First-principles data

CoIn2 in Fddd, -0.75% [001] uniaxial strain by DFT (r2SCAN) -> first-shell Co bond distance (max.) 2.754 Å, mean transverse normal strain 0.168 %
MoCoNi2Si5 in Imm2 by DFT (r2SCAN) -> first-shell Co bond distance (max.) 2.390 Å
SiCoGe in Pnma by DFT (r2SCAN) -> first-shell Co bond distance (max.) 2.523 Å
IrCo3 in Imm2 by DFT-PBEsol -> first-shell Co bond distance (max.) 2.573 Å
Sc5Co in C2/m, ε_biax = +0.5% in the (001) plane by DFT (r2SCAN) -> first-shell Co bond distance (max.) 2.809 Å, lattice strain perpendicular to the (001) planes -0.411 %
Mn3Co5 in Pmm2, ε_biax = +1.5% in the (001) plane by DFT-PBEsol -> first-shell Co bond distance (max.) 2.456 Å, lattice strain perpendicular to the (001) planes -0.893 %
Co6HfTaTiSi6 in Fmm2 by DFT (r2SCAN) -> first-shell Co bond distance (max.) 2.213 Å
RuCoNiCu2Al5 in Amm2 by DFT-PBEsol -> first-shell Co bond distance (max.) 2.984 Å
CoNiSi in Pnma, at 15 GPa by DFT (r2SCAN) -> first-shell Co bond distance (max.) 2.606 Å, relative change in volume ΔV/V0 -5.505 %
Ta4RuCo7 in P2/m, ε_biax = +2.4% in the (001) plane by DFT-PBEsol -> first-shell Co bond distance (max.) 2.918 Å, lattice strain perpendicular to the (001) planes -2.171 %
LuCoGaO4 in Cm, under 6 GPa by DFT (r2SCAN) -> first-shell Co bond distance (max.) 2.294 Å, relative change in volume ΔV/V0 -3.167 %
PtCo5Al6 in Cmmm, under 4 GPa by DFT (r2SCAN) -> first-shell Co bond distance (max.) 2.870 Å, relative change in volume ΔV/V0 -2.054 %